Computed values

Task: estimate the harmonic transition-state theory on RPBE//rev-vdW-DF2 result for the reaction HCl* → Cl* + H* on Si-terminated tetragonal MoSi2(112) precovered with 4.8 Si per nm² (periodic surface cell of 1.24 square nanometres) (remark: an adsorbed state may be short-lived).
Answer: log10 of the reverse reaction rate per site in s⁻¹ at unit coverages and 300 °C -1.6

Task: estimate the harmonic transition-state theory on optB88-vdW//rev-vdW-DF2 result for splitting of Mo(C2H5)F5* into co-products MoF5* and C2H5* on the (110) face of molybdenum (remark: the same calculation in rev-vdW-DF2 missed its lab check on barriers; only an estimate, as no saddle converged; a reactant or product has no intact minimum).
Answer: log10 of the reverse reaction rate per site in s⁻¹ at unit coverages and 300 °C 2.0

Task: estimate the harmonic transition-state theory on rev-vdW-DF2 result for the elementary step SiH4* → SiH3* + H* on O-covered Ru(0001) with 7.9 preadsorbed O atoms per nm² (periodic surface cell of 1.02 square nanometres) (remark: this method missed its lab check on clean surfaces' barriers).
Answer: log10 of the reverse reaction rate per site in s⁻¹ at unit coverages and 300 °C 12.5 and log10 of the reactive sticking probability at 300 °C, assuming no blocking by the layer 0.0

Q: What does harmonic transition-state theory on optB88-vdW//rev-vdW-DF2 give for the dissociation of adsorbed SiBr2I into adsorbed SiBrI and adsorbed Br on the Si-terminated (021) surface of C49-TiSi2 (indexed with a < c < b) (remark: the same calculation in rev-vdW-DF2 missed its lab check on barriers; the surface itself rearranges; the barrier may be far too high, as the path may not begin at the reactant's lowest pose)?
A: The log10 of the reverse reaction rate per site in s⁻¹ at unit coverages and 300 °C is 3.1.